{"formula": "TiAlCo₂", "sg": "P4/mmm", "xc": "AM05", "net magnetic moment [μB/atom]": 0.1, "experiment": "TiAlCo2 (L2_1, Fm-3m): saturation moment per atom = 0.175 μB"}